First-principles data

Compound  Symmetry  System  Functional  Remark  Result
beta-TaNO  P21/c  Hf substitutional on Ta, 1 in 8  vdW-DF3-opt2  doubtful: it includes the strain energy of another functional's geometry  energy of substitution 0.02 eV
La4Au3Ag  Pm  Ba substitutional on La (site 4 of 4), 1 in 16  r2SCAN+SOC  doubtful: it includes the strain energy of another functional's geometry  energy of substitution 0.55 eV
Pd5AgSe  P4/mmm  Mn substitutional on Pd (12-fold site), 1 in 20  DFT-PBEsol  -  average DOS within approximately ±0.4 eV of the Fermi level 0.500 states/eV per atom; DOS spin polarization near EF -6.43 %; net spin magnetisation per cell 4.712 Bohr magnetons; largest local magnetic moment (spin contribution) 4.112 Bohr magnetons
Hf5CoZn4  P4/mmm  (110) surface, 4.6 Å film  v2-sregTM  -  WF 4.20 eV
Ti5Si3  P63/mcm  Bi substituting for Ti (8-fold site), 1 in 30  DFT-r2SCAN  -  energy of substitution 4.86 eV
Rb2Si2Se5  C2/c  neutral missing Se atom (site 6 of 6), 36-atom cell  DFT-HSE06  -  computed largest eigenvalue gap in the neighborhood of the Fermi level 3.392 eV; computed ε(lowest unoccupied) − ε(highest occupied) 3.392 eV
MoPtPd  Imm2  -  r2SCAN-L  doubtful: it includes the strain energy of another functional's geometry  ΔEf -0.22 eV per atom
Sc5Ge3  P63/mcm  Hf substitutional on Sc (8-fold site), 1 in 20  OFR2  -  average DOS within approximately ±0.4 eV of the Fermi level 0.642 states/eV per atom
Cu3AgP4Se4  Pm  -  DFT-PBEsol  -  average DOS within approximately ±0.4 eV of the Fermi level 0.213 states/eV per atom; mixing energy relative to CuPSe and AgPSe in the Pnma structure 8.379 meV per atom
(100)-oriented In2STe2 surface  Imm2  8.7 Å film  rev-vdW-DF2  doubtful: it includes the strain energy of another functional's geometry  specific surface energy 0.41 J/m2
(010)-oriented TaNb2Mo3 surface  Amm2  9.6 Å film  DFT-HSE06  -  computed energy band gap 0.00 eV
V11Co  Immm  -  DFT-PBEsol  -  lowest ω_opt(Γ) (< 0 if imaginary) 144.4 cm-1
(11-20)-oriented ordered K0.5Na0.5HgBr3 surface  R-3  7.1 Å film  HSE12+SOC  -  ionization potential (IP) 7.65 eV
Cd3Zn3S4Te2  P3m1  Sb substitutional on Te (site 2 of 2), 1 in 8  DSH  doubtful  computed largest eigenvalue gap in the neighborhood of the Fermi level 0.654 eV; net spin magnetisation per cell 0.000 Bohr magnetons; largest local magnetic moment (spin contribution) 0.000 Bohr magnetons
GaTeSiAs  P3m1  sheet, 4 layers  optB86b-vdW  doubtful  computed energy band gap 0.27 eV
petedunnite (CaZnSi2O6)  C2/c  B substitutional on Si, 1 in 8  DFT-PBEsol  -  net spin magnetisation per cell 1 Bohr magnetons; largest local magnetic moment (spin contribution) 0.338 Bohr magnetons
(100)-oriented V3C surface  Pnma  8.2 Å film  DFT-r2SCAN  -  ⟨dNN⟩ 2.100 angstrom; separation of the film's two opposite outermost atomic planes 7.276 angstrom; minimum nearest-neighbour distance 2.046 angstrom
ordered ZnS0.75Te0.125Se0.125  Pm  -  DFT (LDA)  doubtful: it includes the strain energy of another functional's geometry  mixing energy relative to Zn4S3Te and Zn4S3Se in the R3m structure 1.328 meV per atom
YSeF  P21/m  P substituting for Se (site 4 of 4), 1 in 16  DFT-PBEsol  -  computed largest eigenvalue gap in the neighborhood of the Fermi level 1.823 eV; computed ε(lowest unoccupied) − ε(highest occupied) 0.000 eV
ZrMo3S8  P-6m2  Bi substituting for Mo (site 2 of 2), 1 in 9  SOGGA11  -  average DOS within approximately ±0.4 eV of the Fermi level 0.229 states/eV per atom
Ga2Al  P4/mmm  Cd substitutional on Ga, 1 in 36  DFT-r2SCAN  -  a 2.889 angstrom; cell parameter along the c axis 6.386 angstrom; avg. dopant–NN distance (9 neighbors) 2.907 angstrom; change in average atomic volume 0.471 %
2H-barium nickelate  P63/mmc  Mo substitutional on Ni, 1 in 6  vdW-DF  doubtful: it includes the strain energy of another functional's geometry  energy of substitution -4.30 eV
(110)-oriented Mn3Pt2Ni5 surface  Pmmm  4.2 Å film  MACE-MPA-0 (machine-learned potential)  -  specific surface energy 1.47 J/m2
CuBiO3  P21/c  (001) surface, 16.7 Å film  DFT-PBEsol  -  computed Eg (direct) 0.467 eV